Simulation summary

Q: What does DFT-r2SCAN give for BaMn2AsN2 [P-1]?
A: The bulk modulus B<sub>0</sub> is 38 GPa.

Q: What does r²SCAN+rVV10 give for cubic LuPo [Fm-3m, no. 225]?
A: The absorption cross section per unit volume of a small sphere in water from 400 to 700 nm is 28 μm²/μm³ and the absorption cross section per unit volume of a small sphere in water from 700 to 1350 nm is 11 μm²/μm³.

Task: estimate the DFT-r2SCAN result for orthorhombic intermetallic Y<sub>2</sub>PdAg<sub>3</sub> [Pmm2, no. 25].
Answer: Y 4d electron count per atom (filled states) 2.0, barycentre of the filled part of the Y 4d band referenced to the Fermi energy -2.20 eV, Pd 4d electron count per atom (filled states) 9.4, barycentre of the filled part of the Pd 4d band referenced to the Fermi energy -2.92 eV, Ag 4d electron count per atom (filled states) 9.8 and barycentre of the filled part of the Ag 4d band referenced to the Fermi energy -5.10 eV

Task: estimate the DFT-r2SCAN result for Zn2P2O7 [C2].
Answer: ⟨V<sub>Bader</sub>⟩(Zn) 11.2 Å³, ⟨V<sub>Bader</sub>⟩(P) 2.8 Å³ and ⟨V<sub>Bader</sub>⟩(O) 17.0 Å³